Computed values

Crystal & Space group & Method & Remark & Result & experimental value \\
\hline
rock-salt calcium monosulfide & - & RPBE & - & highest phonon at Γ with LO-TO splitting 327 cm⁻¹; LO phonon at Γ 327 cm⁻¹ & zone-centre LO phonon 342 cm⁻¹ \\
211 MAX phase AlTa$_{2}$C & - & r²SCAN0 & the same as without the splitting, since it is a metal in r²SCAN0 & highest phonon at Γ with LO-TO splitting 695 cm⁻¹ & - \\
scheelite strontium tungsten oxide & - & BLYP & - & highest phonon at Γ with LO-TO splitting 883 cm⁻¹ & - \\
rock-salt europium sulphide & Fm$\bar{3}$m & r²SCAN+rVV10 & the same as without the splitting, since it is a metal in r²SCAN+rVV10 & highest phonon at Γ with LO-TO splitting 206 cm⁻¹ & zone-centre LO phonon 266.5 cm⁻¹ (cubic, IR measurement) \\
3C-carborundum & - & r²SCAN0 & - & highest phonon at Γ with LO-TO splitting 1016 cm⁻¹; LO phonon at Γ 1016 cm⁻¹ & zone-centre LO phonon 971 cm⁻¹ (3C, single crystal, 298 K, Raman) \\
YAG (Y3Al5O12) & Ia-3d & PBE+D3 & - & highest phonon at Γ with LO-TO splitting 847 cm⁻¹ & - \\
cubic zinc telluride & - & BLYP & - & highest phonon at Γ with LO-TO splitting 181 cm⁻¹; LO phonon at Γ 181 cm⁻¹ & zone-centre LO phonon 25.5 meV (300 K) \\
rock-salt BaSe & Fm-3m & r²SCAN0 & - & highest phonon at Γ with LO-TO splitting 176 cm⁻¹; LO phonon at Γ 176 cm⁻¹ & zone-centre LO phonon 156 cm⁻¹ \\
cubic SrF2 & Fm-3m & PBE+D3 & - & highest phonon at Γ with LO-TO splitting 375 cm⁻¹; LO phonon at Γ 375 cm⁻¹ & zone-centre LO phonon 381 cm⁻¹ (fluorite, 298 K) \\
α-potassium acid fluoride & - & DFT (LDA) & - & highest phonon at Γ with LO-TO splitting 1979 cm⁻¹ & - \\
cubic potassium trifluorocobaltate(II) & - & r²SCAN+D4 & with PBEsol+U's ε∞ & highest phonon at Γ with LO-TO splitting 523 cm⁻¹ & - \\
hexagonal Ti$_{3}$GeC$_{2}$ & P6$_{3}$/mmc & DFT (r2SCAN) & the same as without the splitting, since it is a metal in r²SCAN & highest phonon at Γ with LO-TO splitting 676 cm⁻¹ & - \\
corundum-type Mg4Ta2O9 & P-3c1 & hybrid DFT (HSE06) & - & highest phonon at Γ with LO-TO splitting 830 cm⁻¹ & - \\
tetragonal sodium tetrathioantimonate & P$\bar{4}$2$_{1}$c & RPBE & - & highest phonon at Γ with LO-TO splitting 377 cm⁻¹ & - \\
spinel zinc cobaltite & - & BLYP & - & highest phonon at Γ with LO-TO splitting 657 cm⁻¹ & - \\
KLuW2O8 & C2/c & RPBE & - & highest phonon at Γ with LO-TO splitting 902 cm⁻¹ & - \\
rock-salt rubidium iodide & - & RPBE & - & highest phonon at Γ with LO-TO splitting 86.3 cm⁻¹; LO phonon at Γ 86.3 cm⁻¹ & zone-centre LO phonon 3.1513 THz \\
monoclinic lanthanum orthovanadate & - & DFT (PBEsol) & - & highest phonon at Γ with LO-TO splitting 928 cm⁻¹ & - \\
monoclinic zirconium trisulphide & P2$_{1}$/m & DFT (PBE) & - & highest phonon at Γ with LO-TO splitting 520 cm⁻¹ & - \\
MgAl2O4 spinel & Fd-3m & HSE06+D3 & - & highest phonon at Γ with LO-TO splitting 879 cm⁻¹ & - \\
B1 potassium fluoride & - & DFT (PBE) & - & highest phonon at Γ with LO-TO splitting 301 cm⁻¹; LO phonon at Γ 301 cm⁻¹ & zone-centre LO phonon 326 cm⁻¹ (cubic) \\
diamond-cubic Ge & Fd-3m & DFT (LDA) & the same as without the splitting, since it has no polar mode & highest phonon at Γ with LO-TO splitting 291 cm⁻¹ & zone-centre LO phonon 37 meV (300 K) \\
α-titanium aluminium carbide 312 & - & r²SCAN+rVV10 & the same as without the splitting, since it is a metal in r²SCAN+rVV10 & highest phonon at Γ with LO-TO splitting 677 cm⁻¹ & - \\
zircon-type yttrium vanadate & - & B3LYP & - & highest phonon at Γ with LO-TO splitting 966 cm⁻¹ & - \\
inverse spinel diiron nickel tetraoxide & Imma & B3LYP & - & highest phonon at Γ with LO-TO splitting 687 cm⁻¹ & - \\
rock-salt lithium chloride & Fm$\bar{3}$m & DFT (r2SCAN) & - & highest phonon at Γ with LO-TO splitting 400 cm⁻¹; LO phonon at Γ 400 cm⁻¹ & zone-centre LO phonon 398 cm⁻¹ (derived from TO frequency and measured dielectric constants, Lyddane-Sachs-Teller relation) \\
trippkeite (copper(II) metaarsenite) & - & BLYP & it relaxed far from the starting structure & highest phonon at Γ with LO-TO splitting 720 cm⁻¹ & - \\
rhombohedral Bi2Te3 & R-3m & B3LYP & it relaxed far from the starting structure & highest phonon at Γ with LO-TO splitting 141 cm⁻¹ & - \\
orthorhombic tritantalum pentanitride & - & r²SCAN+D4 & - & highest phonon at Γ with LO-TO splitting 961 cm⁻¹ & - \\
α-beryllium monoxide & - & B3LYP & - & highest phonon at Γ with LO-TO splitting 1108 cm⁻¹ & zone-centre LO phonon 1095 cm⁻¹ (wurtzite, single crystal, E1) \\
hexagonal beryllium & P6$_{3}$/mmc & BLYP & the same as without the splitting, since it has no polar mode & highest phonon at Γ with LO-TO splitting 647 cm⁻¹ & - \\
NaCl-type lithium hydride & - & r²SCAN+D4 & - & highest phonon at Γ with LO-TO splitting 1128 cm⁻¹; LO phonon at Γ 1128 cm⁻¹ & zone-centre LO phonon 1120 cm⁻¹ (natural Li, infrared reflectivity) \\